* W diffusion along the coincidence interface of Ru(0001) with Si-terminated 3C-SiC(111), 4:3 coincidence cell, rotation angle 30°, SiC strained by 1.4% and 1.4%: PBEsol (remark: the same calculation in r2SCAN missed its lab check; an idealized interface) energy of the substitutional W above the most stable state of W there 0.00 eV, energy of the pair of substitutional W and a vacancy on Ru sites above the most stable state of W there 2.18 eV
* W diffusion along the (21-31) twin boundary in hcp Ru: r2SCAN (remark: this method missed its lab check) energy of the substitutional W above the most stable state of W there 0.00 eV, energy of the pair of substitutional W and a vacancy on Ru sites above the most stable state of W there 1.34 eV, energy of the W interstitial or interstitialcy above the most stable state of W there 1.71 eV